Calculated properties

- quartz (SiO2) (space group P3221), lithium interstitial defect (Li_i): HSE (remark: a lower state may be missing; a further charge may be stable; this method missed its lab check) maximum stable charge state 1 e, lowest stable charge state 0.00 e
- α-GeSe, hydrogen interstitial defect (H_i): HSE maximum stable charge state 1 e, lowest stable charge state -1 e
- sinoite (Si2ON2), substitutional zinc on the silicon site (Zn_Si): HSE (remark: a charge may not be stable) maximum stable charge state 2 e
- 2H-MoTe2 (space group P63/mmc), Sb on Te's site: DD-RSH-CAM (remark: a further charge may be stable; this method missed its lab check) maximum stable charge state 0.00 e, lowest stable charge state -1 e
- alpha-Sb2Te3, substitutional chlorine on the tellurium site (Cl_Te), lattice site of multiplicity 3 and Wyckoff letter a, bonded to 6 Sb, bond lengths averaging 3.17 Å: r2SCAN+rVV10 with HSE06 band edges (remark: this method missed its lab check) maximum stable charge state 1 e, lowest stable charge state 0.00 e
- B20 RuSi, titanium interstitial defect (Ti_i): DD-RSH-CAM (remark: a lower state may be missing; the guest may have taken a host atom's site; a further charge may be stable; this method missed its lab check) maximum stable charge state 2 e
- 2H-WSe2, substitutional hydrogen on the selenium site (H_Se): DD-RSH-CAM (remark: this method missed its lab check) maximum stable charge state 1 e, lowest stable charge state -1 e
- cubic Dy2O3, fluorine interstitial defect (F_i): DD-RSH-CAM (remark: a lower state may be missing; a charge may not be stable; a further charge may be stable; this method missed its lab check) maximum stable charge state 1 e
- Pb2ZrTiO6 (space group R3m), substitutional molybdenum on the lead site (Mo_Pb), lattice site of multiplicity 3 and Wyckoff letter a, bonded to 9 O, bond lengths averaging 2.77 Å: HSE (remark: a lower state may be missing; a further charge may be stable) maximum stable charge state 4 e
- rutile SnO2 (space group P42/mnm), interstitial Ti: r2SCAN with HSE06 band edges (remark: a lower state may be missing; a further charge may be stable) maximum stable charge state 4 e, lowest stable charge state 2 e
- cubic Sc2O3 (space group Ia-3), Sb on Sc's site, on the 8a site with 6 O neighbours at a mean 2.12 Å: r2SCAN with HSE06 band edges (remark: a further charge may be stable) maximum stable charge state 2 e, lowest stable charge state 0.00 e
- α-SnO (space group P4/nmm), interstitial Au: r2SCAN+rVV10 with HSE06 band edges (remark: a lower state may be missing; a further charge may be stable; this method missed its lab check) maximum stable charge state 1 e, lowest stable charge state 0.00 e